Computed values

compound & space group & functional & remark & calculated band-gap energy [eV] \\
\hline
Gd-V compound GdV & Cmcm & r²SCAN & - & 0.00 \\
Ti3NbGe2 & Pm & r²SCAN & - & 0.00 \\
barium calcium phosphide BaCa2P2 & P-3m1 & HSE & - & 2.16 \\
H2HfMgO4 & P2_1/c & r2SCAN+rVV10 & - & 5.27 \\
MgAl2SiN4 & Pmn21 & HSE & - & 5.66 \\
Al2As4CdGe & I-42m & HSE & - & 1.77 \\
Cs4NNaPbS3 & P1 & r²SCAN & - & 1.36 \\
TbTiVN4 & P4/nmm & r²SCAN & 4f levels left out & 0.00 \\